DFT results

When AlBrCl_ads → AlCl_ads + Br_ads on aluminum-terminated Al3Ti(110) is calculated with optB88-vdW//rev-vdW-DF2 (remark: the same calculation in rev-vdW-DF2 missed its lab check; the top lies below the separated reactants or products), the forward barrier E_a,fwd, referenced to the adsorbed reactant is 0.29 eV. We ran rev-vdW-DF2 on the reaction Mo(N(CH3)2)4* → Mo(N(CH3)2)3* + N(CH3)2* on Mo(110) precovered with 24.0 B per nm² (A = 1.75 nm²) (remark: this method missed its lab check on clean surfaces' barriers; the saddle has no imaginary mode on a rigid slab; the surface itself rearranges; the search may have missed a lower arrangement of the layer) and found that its forward barrier E_a,fwd, referenced to the adsorbed reactant is 0.11 eV and its saddle-point energy with respect to the gaseous reactant is -4.25 eV. We ran r²SCAN+rVV10//rev-vdW-DF2 on the reaction cod* → cyclo[CH2CH2CHCHCH2CHCHCH]* + H* on Cu(111) (cod: 1,5-cyclooctadiene) (remark: the same calculation in rev-vdW-DF2 missed its lab check) and found that its forward barrier E_a,fwd, referenced to the adsorbed reactant is 0.88 eV and its saddle-point energy with respect to the gaseous reactant is -0.06 eV. When the reaction SiClF3* → SiF3* + Cl* on Si-terminated IrSi(011) (axes b < a < c) is calculated with rev-vdW-DF2 (remark: this method missed its lab check), the forward barrier E_a,fwd, referenced to the adsorbed reactant is 0.58 eV and the saddle-point energy with respect to the gaseous reactant is 0.27 eV.